Simulation summary

Crystal; Space group; Method; Result
tetragonal Pd4Au3Ga; I4/mmm; r²SCAN; "ε2^inter(3 eV) 10; ε2^inter(5 eV) 5.5"
tetragonal MgPd9Ga2; P4/mmm; r²SCAN; "ε2^inter(0.5 eV) 83; ε2^inter(0.75 eV) 56; ε2^inter(1 eV) 34; ε2^inter(1.25 eV) 25; ε2^inter(1.5 eV) 24; ε2^inter(2 eV) 27"
YMg2Ag2Sn2; R-3m; r²SCAN; "ε2^inter(3 eV) 23; ε2^inter(5 eV) 4.9"
cubic HoIr; Pm-3m; r²SCAN; "ε2^inter(3 eV) 7.2; ε2^inter(5 eV) 15"